- B-O bond cleavage in BF2-OSi(OH)3 (a borosilicate glass cluster model) by H3PO4 with H3O⁺ in aqueous solution, 3 further explicit waters, etchant at 1 mol/L, its parts already together, associative path: ωB97M-V/SMD//B3LYP-D4 (remark: this method missed its lab check) electronic energy of the product complex relative to the isolated reactants -93.7 kJ mol⁻¹
- MgZnO2:Mo (Pmc2₁, No. 26) with Mo substituting for 3.12% of the Zn (6.6×10²⁰ cm⁻³), ordered alloy, periodic array of neutral dopants, at the undoped r2SCAN lattice, site symmetry 1, no spin-orbit coupling: DFT (r2SCAN) (remark: not checked against measurements; another form is close in energy, and other methods may prefer it) centroid of the third-lowest spin-majority Mo d resonance in the CB relative to E_VBM 4.80 eV, bottom of the third-lowest majority-spin Mo d level in the conduction band (above the valence band edge) 4.42 eV, top of the third-lowest majority-spin Mo d level in the conduction band (above the valence band edge) 5.05 eV, filling of the third-lowest majority-spin Mo d level in the conduction band 0.0 %, share on Mo of the third-lowest majority-spin Mo d level in the conduction band 35 %
- zinc-blende GaAs (F-43m), Si on As's site next to a vacancy of As, net spin 0 μB at charge +2 and 1 μB at charge +1: HISS (remark: one charge is never the lowest (negative U); other motions may carry the capture; such barriers missed their lab check, and real ones can be far lower) Marcus barrier for electron capture in charge state +2 0.20 eV
- gas-phase dissociative ionization e⁻ + MgCpCl → MgCp⁺ + Cl + 2 e⁻: r²SCAN-D4//ωB97X-D3(BJ) (remark: not checked against measurements) thermochemical onset at 0 K 11.46 eV
- In-Ga-Zn oxide (amorphous, 10:1:1 metal atomic ratio), In atom (bonded to 6 O; 3.62 Å from the defect) at interstitial H (charge +1; as a hydroxyl; nearest metals In at 2.7 Å, In at 2.7 Å, In at 2.7 Å, In at 3.2 Å and In at 3.2 Å): DFT (r2SCAN) (remark: not checked against measurements; a learned potential made the glass; the structure isn't a minimum in HSE06; without the cell's charged background, about 0.2 eV higher per unit of positive charge; with the core hole its sign may differ) In 1s BE shift (initial state only) vs. mean In BE of the defect-free film -0.12 eV, In 1s binding energy shift in the initial-state approximation, relative to the same atom without the defect -0.03 eV
- fluorinated wz-ZnO(0001), 5.6 bridging F/nm², etch step *ZnF + HCl(g) → *ZnF-Cl + H (on 1 F), where Cl is shared with Zn (HCl splitting its H-Cl bond), at a site with one Zn that starts bonded to O at 1.93, O at 1.93, O at 1.94 and F at 2.07 Å, 1.08 nm² cell: r²SCAN+rVV10 (remark: the polar slab has an unscreened field; charges from the smooth valence density) net charge of the gas-derived atoms from Bader analysis of the adsorbed product state 0.11 e
- chlorinated (-111) facet of m-HfO2 carrying 9.2 Cl per square nanometre, ligand transfer Cl* + CF3COOH → CF3COO* + HCl, which hands CF3COO to a top Hf atom (originally bonded to 4 O and 3 Cl), 1.31 nm² cell: HSE06-D3(BJ)//r²SCAN+rVV10 (remark: r2SCAN+rVV10 missed its lab check on barriers; a lower path may exist; includes the strain of a crowded layer) Ea from the adsorbed state 1.55 eV, transition-state energy relative to the separated reactants 1.02 eV, maximum energy climb along the path through desorption, from any state to a later one 1.55 eV
- gas-phase protolysis B(CH3)3 + CH3C(O)OH → B(CH3)2(OC(CH3)(O)) + CH4: CCSD(T)//ωB97X-D3(BJ) ΔH_rxn at 298 K -112.9 kJ mol⁻¹